| Crystal | Case | Theory | Remark | Ru–C distance in the transition state, breaking bond [Å] | ν‡ (magnitude of the imaginary frequency, fixed slab) [cm⁻¹] | q_ads(TS), net Bader charge [e] | ΔE_ZPE‡ for the forward reaction [eV] |
|---|---|---|---|---|---|---|---|
| the reaction Ru(tmm)(CO)3* → Ru(CO)3* + tmm* on Ru(0001) precovered with 3.8 NH per nm² | 1.59 nm² cell, tmm: trimethylenemethane | rev-vdW-DF2 | the barrier may be too high, as the path starts above the reactants' lowest state; DFT didn't follow the whole path | 2.19 | 127 | -1.21 | -0.04 |